PBEsol predicts that V2SiSb3 [P-4m2] (on the lattice of Ti2SiSb3) has a basal-plane resistivity due to electron-phonon scattering at 300 K of 113.8 μΩ·cm, a phonon resistivity ρ_ph parallel to c at T = 300 K of 124.4 μΩ·cm, an electron-phonon coupling parameter of 0.450 and a 300 K electron mean free path of 2.404 nm.
rVV10 gives CaO [P63mc] a lowest optical phonon frequency at Γ (imaginary shown as negative) of 97.76 cm⁻¹.
B1WC gives AcHgO6I [P312] a calculated E_g of 2.91 eV.
PET-OMat-S (machine-learned potential) predicts that MoN2Zr [P312, no. 149] (remark: without LO-TO splitting) has a highest optical phonon frequency at Γ of 518 cm⁻¹.
HSE06 gives As4GaIn6P3 [R3m, no. 160] a cell volume per atom of 26.5 A^3/atom.
r²SCAN+rVV10 gives CoIr3Sb4Te4 [R3, no. 146] a cell volume per atom of 21.6 A^3/atom.
optB88-vdW predicts that V3W5 [Im-3m] has a density of states within about 0.2 eV of the Fermi energy of 0.547 states/eV per atom.
rMS-RPBEl gives Ca3SbIBr2 [P4/mmm] a m_e* of 0.39 m0.
PBEsol gives Ag2CdGeS4 [I-42m] (on the lattice of Ag2CdSnS4) a lowest optical phonon frequency at Γ (imaginary shown as negative) of 43.40 cm⁻¹.
DD-r²SCANH gives HfSi2GeO8 [Cmm2] a calculated minimum direct energy gap of 5.941 eV.
RS-DDH+SOC predicts that MgLaCuP2 [Cm] has a calculated E_g of 0.98 eV.
PET-OMAD-S+D3(BJ) (machine-learned potential) predicts that BiPSr2Zn [P2_1/m, no. 11] has a G_H of 19.74 GPa, an isotropic Young's modulus in the Voigt–Reuss–Hill (VRH) scheme of 49.66 GPa, a Hill-averaged Poisson ratio of 0.258, a longitudinal sound speed in the polycrystalline material of 3.276 km s⁻¹, a transverse wave speed c_T in a polycrystalline solid of 1.871 km s⁻¹ and an elastic Debye temperature θ_D of 203.1 K.